Computed values

Q: What does r²SCAN give for Ru2ZnZr3 (P4/mmm)?
A: The interband ε2 (0.5 eV) is 52, the interband ε2 (0.75 eV) is 43, the interband ε2 (1 eV) is 37, the interband ε2 (1.25 eV) is 34, the interband ε2 (1.5 eV) is 38 and the interband ε2 (2 eV) is 25.

Task: estimate the r²SCAN+rVV10 result for Sb2SnSr2 (P4/mbm).
Answer: interband ε2 (3 eV) 13 and interband ε2 (5 eV) 5.6

Task: estimate the r²SCAN result for Hf2RuIr (P4/mmm).
Answer: interband ε2 (0.5 eV) 61, interband ε2 (0.75 eV) 26, interband ε2 (1 eV) 17, interband ε2 (1.25 eV) 18, interband ε2 (1.5 eV) 17 and interband ε2 (2 eV) 16

Q: What does r²SCAN give for In6Ir4La (I-42m)?
A: The interband ε2 (0.5 eV) is 91, the interband ε2 (0.75 eV) is 43, the interband ε2 (1 eV) is 25, the interband ε2 (1.25 eV) is 22, the interband ε2 (1.5 eV) is 20 and the interband ε2 (2 eV) is 15.